| formula | space group | method | result |
|---|---|---|---|
| Sr2EuSbBr3 | #123 | r2SCAN+rVV10 shifted to the HSE06 gap | calculated optical absorption onset relative to Eg 0.02 eV; E_onset (direct absorption, α = 10/μm) 3.12 eV; coefficient of direct absorption for 589 nm light 8.2 per μm; theoretical maximum power conversion efficiency of a 0.5 μm thick solar cell from direct absorption 25.8 % |
| LiGdBr4 | #88 | r2SCAN+rVV10 | formation energy from the elements -2.0 eV/atom |
| MgPd6Zn5 | #65 | r2SCAN meta-GGA | formation energy from the elements -0.6 eV/atom |
| Co3Ga3Ge | #166 | r2SCAN meta-GGA | free-carrier plasma frequency 5.41 eV; root mean square (RMS) electron velocity on the Fermi surface 5.94 ×10⁵ m/s; bulk resistivity × electron mean free path 10.9 ×10⁻¹⁶ Ω m²; plasma frequency along the direction where it is lowest 5.30 eV; highest plasma frequency ωp in any direction 5.46 eV; product of bulk resistivity and mean free path (ρ0λ) along the optimal axis 10.8 ×10⁻¹⁶ Ω m² |